compound & symmetry & theory & remark & result & lab value \\
\hline
Na$_3$AsS$_4$ & Pmn2$_1$ & TPSS & - & E$_{onset}$ (α = 10 μm⁻¹) 3.254 eV; R at 589 nm 12.47 %; refractive index at 589 nm 2.092; extinction coefficient at 589 nm 0.000; refractive index at 193 nm 2.640; extinction coefficient at 193 nm 1.155 & - \\
Cu2ZnGeSe4 & Fmm2 & r2SCAN & doubtful: so small a gap may close between the k-points & E$_{onset}$ (α = 10 μm⁻¹) 1.248 eV; R at 589 nm 24.26 %; refractive index at 589 nm 2.724; extinction coefficient at 589 nm 0.721; refractive index at 193 nm 2.367; extinction coefficient at 193 nm 1.700 & - \\
Be$_8$SeO$_7$ & P3m1 & r2SCAN & - & E$_{onset}$ (α = 10 μm⁻¹) 6.649 eV; R at 589 nm 9.427 %; refractive index at 589 nm 1.886; extinction coefficient at 589 nm 0.000; refractive index at 193 nm 2.380; extinction coefficient at 193 nm 0.056 & - \\
ordered SrTe$_{1.5}$Se$_{1.5}$ & Cm & WC & - & E$_{onset}$ (α = 10 μm⁻¹) 1.211 eV; R at 589 nm 53.19 %; refractive index at 589 nm 5.003; extinction coefficient at 589 nm 2.592; refractive index at 193 nm 1.518; extinction coefficient at 193 nm 1.711 & - \\
HfO$_2$ & Pbcn & DD-r²SCANH & - & E$_{onset}$ (α = 10 μm⁻¹) 7.792 eV; R at 589 nm 10.52 %; refractive index at 589 nm 1.960; extinction coefficient at 589 nm 0.000; refractive index at 193 nm 2.300; extinction coefficient at 193 nm 0.000 & HfO2 (phase not stated): refractive index 1.95 (infrared) \\
Cs2LiAgBr2Cl2 & Pmm2 & M11 & - & E$_{onset}$ (α = 10 μm⁻¹) 9.722 eV; R at 589 nm 4.299 %; refractive index at 589 nm 1.523; extinction coefficient at 589 nm 0.000; refractive index at 193 nm 1.606; extinction coefficient at 193 nm 0.000 & - \\
Ge4SeTe3 & Pm & evGW@r²SCAN & doubtful & E$_{onset}$ (α = 10 μm⁻¹) 0.603 eV; R at 589 nm 69.70 %; refractive index at 589 nm 3.748; extinction coefficient at 589 nm 5.191; refractive index at 193 nm 1.017; extinction coefficient at 193 nm 2.094 & - \\
Ba$_3$As$_2$S$_8$ & P$\bar{3}$m1 & rSCAN & - & E$_{onset}$ (α = 10 μm⁻¹) 3.360 eV; R at 589 nm 19.27 %; refractive index at 589 nm 2.563; extinction coefficient at 589 nm 0.058; refractive index at 193 nm 2.356; extinction coefficient at 193 nm 1.721 & - \\
Se$_4$TeO & C2 & HSE06 & doubtful & E$_{onset}$ (α = 10 μm⁻¹) 2.042 eV; refractive index at 589 nm 4.616 & - \\
Cu3PS4 & I-42m & r2SCAN & - & E$_{onset}$ (α = 10 μm⁻¹) 1.920 eV; R at 589 nm 34.08 %; refractive index at 589 nm 3.474; extinction coefficient at 589 nm 1.030; refractive index at 193 nm 2.265; extinction coefficient at 193 nm 1.417 & - \\
Al$_2$BaB$_2$O$_7$ & R32 & PBEsol & - & E$_{onset}$ (α = 10 μm⁻¹) 6.230 eV; R at 589 nm 5.960 %; refractive index at 589 nm 1.646; extinction coefficient at 589 nm 0.000; refractive index at 193 nm 1.991; extinction coefficient at 193 nm 0.221 & - \\
Ga$_4$C$_3$ & C2/m & r²SCAN0 & - & E$_{onset}$ (α = 10 μm⁻¹) 3.940 eV; R at 589 nm 24.72 %; refractive index at 589 nm 2.978; extinction coefficient at 589 nm 0.000; refractive index at 193 nm 2.949; extinction coefficient at 193 nm 2.532 & - \\